With PBEsol, we obtain for Tc2Al in I4/mmm (-2.25% uniaxial strain along [001]) a softest optical mode frequency at q = 0 (negative if unstable) of 273.6 cm-1. With MACE-MPA-0 (machine-learned potential), we obtain for Ba2ZrNbO6 in P4/mmm a softest optical mode frequency at q = 0 (negative if unstable) of 72.59 cm-1. Calculations on HfNiSi in F-43m (+0.75% uniaxial strain along [001]) with PET-OMat-S (machine-learned potential) yield a softest optical mode frequency at q = 0 (negative if unstable) of 239.3 cm-1. With PET-MAD-S 1.6 (machine-learned potential), we obtain for Ca6PAs3 in R-3m a softest optical mode frequency at q = 0 (negative if unstable) of 47.42 cm-1. Calculations on gamma-GaSe in R3m (+3% biaxial strain in the (0001) plane) with PBE+D3(BJ) yield a softest optical mode frequency at q = 0 (negative if unstable) of 55.12 cm-1. With PET-OMat-S (machine-learned potential), we obtain for CuAu-type MgIn (remark: doubtful: it relaxed to a cell whose proportions differ from the given one's by over 8%) a softest optical mode frequency at q = 0 (negative if unstable) of 141.1 cm-1. Calculations on Li6NBr3 in Fm-3m (at 16 GPa) with PBEsol yield a softest optical mode frequency at q = 0 (negative if unstable) of -244.2 cm-1. With PET-OMat-S (machine-learned potential), we obtain for Ba2Cu3As2O2 in I4/mmm a softest optical mode frequency at q = 0 (negative if unstable) of 70.74 cm-1. Calculations on Ta3Nb3Pb2 in R32 with MACE-MPA-0 (machine-learned potential) yield a softest optical mode frequency at q = 0 (negative if unstable) of 61.65 cm-1. With PET-OMat-S (machine-learned potential), we obtain for Fe3Co2 in Fmmm a softest optical mode frequency at q = 0 (negative if unstable) of 40.14 cm-1. Calculations on dhcp Al with PBEsol yield a softest optical mode frequency at q = 0 (negative if unstable) of 85.50 cm-1. Calculations on GeSc2Te4 in I-4m2 with PBE yield a softest optical mode frequency at q = 0 (negative if unstable) of -39.15 cm-1. With PBEsol, we obtain for Cd2STe in P3m1 a softest optical mode frequency at q = 0 (negative if unstable) of 29.88 cm-1. Calculations on TaLi2 in Cmmm with MACE-MPA-0 (machine-learned potential) yield a softest optical mode frequency at q = 0 (negative if unstable) of -104.7 cm-1. With CHGNet 0.3.0 (machine-learned potential), we obtain for C15 CaPt2 a softest optical mode frequency at q = 0 (negative if unstable) of 38.58 cm-1. Calculations on Heusler LuCu2In with PBEsol yield a softest optical mode frequency at q = 0 (negative if unstable) of 117.4 cm-1.